DFT results

formula & space group & system & method & electron affinity (EA) [eV] \\
\hline
Rb2NaRhF6 & Fm-3m, No. 225 & (110) facet, d_slab = 12.0 Å & r2SCAN+D3(BJ) & 3.40 \\